Crystal  Space group  Case  Method  Remark  Result
hydroxylated wurtzite ZnO(0001) surface with 5.6 OH per nm² in bridge sites  -  Cl atom (bonded to 2 F, and to O of the surface) of intact adsorbed ClF3, surface coverage 0.92 nm⁻²  r2SCAN on r2SCAN+rVV10 geometries  the slab has an unscreened polarization field; partly dissociated, with a bond stretched by over 18%; at best metastable, as a reacted form is lower; a bond of the surface opens  net Bader charge of the chlorine atom in the ground state 1.11 e
a-InGaO (In:Ga = 2:1)  -  In atom (bonded to 6 O at 2.13 to 2.32 Å), quenched, defect-free, sample ID 6  DFT (r2SCAN)  such values missed their lab check, which had only other elements; a learned potential made the glass  ¹¹⁵In quadrupole coupling C_Q (eQV_zz/h) -169 MHz; quadrupolar asymmetry parameter η_Q 0.53
clean Ge(001)-(2×1) apart from the reaction site  -  reaction Si2H5* → SiH(SiH3)* + H* (decomposition of an adsorbed fragment; the group's H moves to a surface Ge atom that is bonded to its site, and its Si atom bonds to a surface Ge atom that is bonded to its site) at neighbouring atoms of two dimers in one row (Ge-Si2H5 and Ge-H), surface cell area 2.56 nm²  RPBE//r2SCAN+rVV10  r2SCAN+rVV10 missed its lab check on barriers; a state with two lone dangling bonds may have a lower, spin-polarized form  forward barrier, highest climb from a minimum to a saddle point 0.65 eV; activation energy of the reverse reaction 0.38 eV
alpha-quartz SiO2  P3_221  Ge-F pair (Ge_{Si}–F_{O}), ground-state configuration in each charge state  DD-r2SCAN  not checked against measurements  relaxation volume in charge state -1 with the Fermi level at the valence band maximum 5.2 Å^3; relaxation volume ΔV_rel of the -1 charge state, Fermi energy at the conduction band edge -15.5 Å^3; rate of change of the formation energy with equibiaxial tensile strain in (001), charge -1, Fermi level at the top of the valence band -27 meV/%; minimum ∂E_form/∂ε over orientations, uniaxial tension along [100] with lateral relaxation, charge state -1, Fermi level at E_v -27 meV/%; strain coefficient of the formation energy (tension positive) for uniaxial loading along [100] with free lateral relaxation, most positive over orientations, charge -1, Fermi level at E_V 5 meV/%
clean W(110)  -  one impact of a neutral 50 eV Ar atom, perpendicular incidence, impact site 0.1 Å from the centre of the largest hollow among the top atoms, path missing one top W by 1.57 Å and another top W by 1.73 Å, slab temperature 0 K, at the time of peak projectile force  DFT (r2SCAN)  not checked against measurements; one trajectory, not a mean  relative potential energy (reference: substrate at rest, projectile far from the surface) 32.60 eV
Al vacancy with added H near the amorphous Al2O3/amorphous InGaZnO4 interface  -  at a depth of 1.8 Å in amorphous Al2O3 from interface 1  DFT (r2SCAN)  one site in one model; includes a wider rearrangement of the stack; not checked against measurements  binding energy versus interstitial H 5.2 Å into amorphous Al2O3, positive if bound, E_F at the center of the a-InGaZnO4 band gap 1.21 eV; binding energy (positive if bound) relative to interstitial H 5.2 Å into the amorphous Al2O3, Fermi level at the CBM of amorphous InGaZnO4 1.21 eV
short-circuited Fe/KNbO3/Fe heterostructure (tetragonal P4mm film, all layers (001)-oriented)  -  17-cation-layer film, NbO2 termination, bcc-Fe strained to the film lattice, abrupt monodomain model  PBEsol with a finer k-mesh on r2SCAN+rVV10 geometries  the same calculation in r2SCAN+rVV10 missed its lab check; sensitive to the k-mesh; carriers spilled into the film in r2SCAN+rVV10, so barriers and fields reflect a pinned band edge, not the interface; includes any change in the interface's bonding  electron barrier with polarization pointing away from the electrode minus that with it pointing toward the electrode 0.51 eV
C  Fd-3m  Hg on C's site, charge -1, spin 1/2, about C3v symmetry, nucleus: Hg with 4 C at 1.92 to 1.96 Å, part of the defect, 1.96 Å from the atom with the most spin  PBEsol on HSE06 geometries  a mean over unlike nuclei or directions  Voronoi atomic spin population ρ 0.157 electrons
hydroxylated α-Al2O3(0001), with 15.3 bridging OH per nm²  -  band of the bend of OH bonded to two Al (the 2nd highest in wavenumber of 3 such; 3 modes per cell) at the reacting site after the step Ru(chd)(CO)3 → Ru(chd)(CO)2* + CO (chd = 1,3-cyclohexadiene), 1.4 nm² cell  DFT-PBEsol  not checked against measurements; the product may have lower forms; less sure, as it couples to atoms that were held  out-of-plane IR intensity per cell 33 km/mol
anatase (TiO2)  -  Co-on-Ti substitution, total magnetic moment 2 μB for q = +1 and 1 μB for q = 0  DFT (r2SCAN)  the same atoms are lower as another defect; such barriers missed their lab check, and real ones can be far lower  activation barrier for capture of an electron at charge +1, Marcus model 0.66 eV
diffusion of the pair of substitutional B and a vacancy on Si sites along the (101) twin boundary in C54 TiSi2  -  with a the shortest axis and c the longest  DFT (r2SCAN)  not checked against measurements  migration energy barrier in the [010] direction 1.89 eV; migration energy barrier in the [-101] direction 1.65 eV; excess migration barrier over bulk for the easiest direction 0.67 eV; migration barrier in the easiest direction minus the bulk's, plus the segregation energy -0.75 eV
alpha-GeTe  R3m  N on Te's site  DD-RSH-CAM  spin-orbit coupling matters here, and is left out; a charge may not be stable; this method missed its lab check  charge-state transition level (-/3-) referenced to the VBM 0.31 eV; charge-state transition level (-/3-) under the CBM 0.23 eV
aqueous conversion of [Cu(H2PO4)2(H2O)]⁻ (trigonal planar, singlet, ligand bound by 2 phosphoryl O, protonated at phosphoryl O ×4) to [Cu(H2PO4)2]⁻ (linear, singlet, ligand bound by 2 phosphoryl O, protonated at phosphoryl O ×4)  -  balanced by liquid water; ligand, in any protonation state: phosphate  ωB97M-V/SMD//B3LYP-D4 with no outer waters  not checked against measurements  ΔG⦵ at 25 °C 3.7 kJ/mol
ZnS  P6_3mc  wurtzite-type, stretched along [0001] with transverse and shear stresses relaxed to zero  DFT (r2SCAN)  -  relative change in volume ΔV/V_0 under 13.3% tensile strain 9.1 %; relative change in volume ΔV/V_0 under 15% tensile strain 11.1 %
amorphous InGaZnO4 with 6.9 OH per nm²  -  band of the bend of OH bonded to Ga (mixed with the bend of OH bonded to Ga and In; bend of OH bonded to two Zn; one mode per cell) at the reacting site after the step O-AlCl2* + H2O → O-AlCl(OH)* + HCl (earlier: AlCl3 monomer binds at O-H and loses Cl as HCl), 1.2 nm² cell  DFT-PBEsol  not checked against measurements; one small patch, and a learned potential made the glass; the product may have lower forms; rough, from few k-points  infrared intensity per cell, sum of the two in-plane polarizations 110 km/mol
reaction HCOOH* → HCO* + OH* on Ru(0001) precovered with 3.1 Me-amd per nm²  -  1.59 nm² cell, Me-amd: N,N'-dimethylacetamidinate  harmonic transition-state theory on RPBE//rev-vdW-DF2  any barrier to entering the layer is left out  log₁₀ of the reaction probability per gas-surface collision at 300 °C, without blocking by the layer -19.8
[Sb(HO2)(OH)5]⁻ = [Sb(O2)(OH)5]²⁻ + H⁺ (aqueous)  -  ligand, in any protonation state: peroxide  ωB97M-V/SMD//B3LYP-D4 with 12 explicit outer waters plus a DLPNO-CCSD(T) correction found without them  the same calculation in ωB97M-V/SMD missed its lab check; the method's mean absolute error on like measurements is 1.9 log units  −log₁₀ K_a (T = 25 °C) 14.2
a-InZnO (In:Zn = 2:1)  -  O atom (bonded to 2 In and 1 Zn; 2.85 Å from the defect) at interstitial H (charge +1; as a hydroxyl; nearest metals Zn at 2.3 Å, In at 2.6 Å, In at 2.7 Å, In at 2.7 Å and In at 2.8 Å)  DFT (r2SCAN)  such values missed their lab check; a learned potential made the glass; the structure isn't a minimum in HSE06  nuclear quadrupole coupling constant C_Q of ¹⁷O 4.65 MHz; quadrupolar asymmetry parameter η_Q 0.33
wurtzite GaN  P63mc  Ni on Ga's site, charge -1, 2 unpaired electrons, no free-carrier scattering, 1e20 defects/cm³, 300 K, relaxation-time approximation  PBEsol (partly with r2SCAN force constants) + T-matrix and Boltzmann transport  the same calculation in r2SCAN missed its lab check on dopants that give free carriers; the defect's scattering is probably a little low; leaves out scattering by the defect's spin or reorientation; from a small supercell, whose images affect the defect strongly; sensitive to a small gap between the defect's levels  frequency below which phonons carry 50% of the heat 2.5 THz; phonon mean free path ℓ at which the normalised accumulated κ is 50% 220 nm
amorphous In-Ga-Zn-O (In:Ga:Zn = 3:1:1)  -  mean spectrum of 8 random O atoms, non-defective cell, melt-quench realization 8, spectrum broadened by 1 eV, photon energies calibrated using the experimental ZnO peak  LAK with a full core hole on r2SCAN geometries  not checked against measurements; a learned potential made the glass  σ_abs at the only O K-edge peak 0.91 Mb
clean Mo(110)  -  band of the bend of CH bonded to two C and two Mo (mixed with the C-C stretch of CH bonded to two C and two Mo; the highest in wavenumber of 5 such; one mode per cell) at the reacting site after the step C5H5* → C5H4* + H* (earlier: Cp is adsorbed alone), 1.1 nm² supercell  rev-vdW-DF2  not checked against measurements; the product may have lower forms  out-of-plane IR intensity per cell 0.0 km/mol
ordered Hf0.5Zr0.5O2  Cmmm  Li-on-Hf substitution, under the most favourable growth conditions for the dopant, Δμ_Li = -2.77 eV and Δμ_Hf = -9.21 eV relative to the elemental phases  r2SCAN with HSE06 band edges + a polaron self-interaction correction  the host itself is unstable; the chemical potentials are unsure; not checked against measurements  charge-state -2 formation energy (E_F at the VB maximum) 7.28 eV
the gas-phase abstraction W((CH3)3CN)2(N(CH3)2)2 + H → W(CH3C(CH2)(CH3)N)((CH3)3CN)(N(CH3)2)2 + H2  -  -  transition-state theory with Eckart tunneling on ωB97M-V//ωB97X-D3(BJ)  not checked against measurements  log10 of the reaction efficiency k/k_coll at 100 °C in the high-pressure limit -7.1; log10 of the reaction efficiency k/k_coll at 200 °C in the high-pressure limit -6.0; log10 of the reaction efficiency k/k_coll at 300 °C in the high-pressure limit -5.2; log10 of the reaction efficiency k/k_coll at 400 °C in the high-pressure limit -4.7
gas-phase ligand exchange Ta((CH3)3CN)(N(CH3)2)3 + SiH2Cl2 → Ta((CH3)3CN)(N(CH3)2)2Cl + SiH2ClN(CH3)2  -  -  transition-state theory with Eckart tunneling on PBE0-D3(BJ)//ωB97X-D3(BJ)  not checked against measurements; overstated, as the saddle lies below the reactants  log10 rate constant (cm3 molecule-1 s-1, 100 °C, high-P limit) -16.2; log10 rate constant (cm3 molecule-1 s-1, 200 °C, high-P limit) -16.3; log10 rate constant (cm3 molecule-1 s-1, 300 °C, high-P limit) -16.3; log10 rate constant (cm3 molecule-1 s-1, 400 °C, high-P limit) -16.3
Al5Mo  R-3c  vacancy-N pair (Vac_{Mo}–N_{i})  RPBE + defect scattering theory  not checked against measurements; probably only metastable against splitting into two defects  orientationally averaged specific residual resistivity (dilute limit) 85.4 μΩ cm per at.%
Ti2CN  I4_1/amd  K diffusion by exchange with a vacancy, atomically ordered alloy, impurity substituting for titanium and paired with a vacant titanium site  RPBE on r2SCAN geometries  not checked against measurements; the host rearranges differently round the pair and the lone vacancy  solute–vacancy binding energy (positive = attractive) 0.84 eV
a-InZnO (In:Zn = 1:1)  -  O atom (bonded to 2 In and 2 Zn; 2.39 Å from the defect) at an O vacancy with one H 4.2 Å away (charge +1; as H on metal; the missing O was bonded to 3 In and 1 Zn; the metals nearest to the vacant site are In at 2.0 Å, In at 2.3 Å, In at 2.5 Å, Zn at 2.6 Å and Zn at 2.6 Å)  HSE06 on r2SCAN geometries  such values missed their lab check; a learned potential made the glass  nuclear quadrupole coupling constant C_Q of ¹⁷O 1.17 MHz
CdSe  F-43m  in tension along [111], other stresses relaxed  DFT (r2SCAN)  -  lateral strain ε_lat parallel to [1-10] at 1% axial extension -0.3 %; lateral strain ε_lat parallel to [1-10] at 2.5% axial extension -0.8 %; lateral strain ε_lat parallel to [1-10] at 5% axial extension -1.5 %; lateral strain ε_lat parallel to [1-10] at 7.5% axial extension -2.1 %; lateral strain ε_lat parallel to [1-10] at 10% axial extension -2.7 %; lateral strain ε_lat parallel to [1-10] at 12.5% axial extension -3.2 %
bare Ir(111)  -  band of the scissor of CH2 bonded to C and Zn (one mode per cell) at the reacting site before the step ZnEt* → Zn* + Et* (earlier: ZnEt2 dissociates at its bond to Et), 1.0 nm² cell  r2SCAN+rVV10  not checked against measurements; noisy force constants  out-of-plane IR intensity per cell 0.6 km/mol
gas-phase exchange SiH2(CH3)(N(CH3)2) + SiH4 = SiH3N(CH3)2 + SiH3CH3  -  -  ωB97X-D3(BJ)  -  length of the first reactant's silicon–carbon bond undergoing reaction 1.87 Å; Si–C Mayer bond order in the first reactant (reacting bond) 1.10; Hirshfeld stockholder charge of the first reactant's silicon atom 0.36 e; second reactant's reacting Si–H bond length 1.48 Å; Mayer bond index for the Si-H bond that reacts in the second reactant 0.96; Hirshfeld (stockholder) charge of silicon in the second reactant 0.29 e
ordered Mg0.5Zn0.5Se  P-4m2  Hf-on-Mg substitution, ordered alloy  r2SCAN+rVV10 with HSE06 band edges  -  max. stable charge state q 2 e; lowest stable charge state q 0.00 e
Si2H6(ads) → SiH3SiH2(ads) + H(ads) on Si-terminated NiSi2(111), CO-precovered at 7.8 nm⁻²  -  1.15 nm² surface supercell  harmonic transition-state theory on rev-vdW-DF2  this method missed its lab check on clean surfaces' barriers; the surface itself rearranges; the layer rearranges into a lower form than its reference; the layer has a lower arrangement that the search missed; counts from the reactant's rearranged layer; the top may be too high, as its layer is in a higher form than the reactant's; the layer is metastable; only an estimate, as no saddle converged  200 °C forward rate constant, log10(k/s⁻¹) 6.1; 300 °C forward rate constant, log10(k/s⁻¹) 7.1; 400 °C forward rate constant, log10(k/s⁻¹) 7.8